Compound & Space group & System & Functional & Result \\
\hline
Nb$_{3}$Te$_{2}$ & I4/mmm & - & r²SCAN+D3(BJ) & volume 22 Å³/atom \\
(010)-oriented SrAu$_{2}$SiSe$_{4}$ surface & I222 & 19.3 Å film & GGA-PBEsol & electron affinity 4.1 eV \\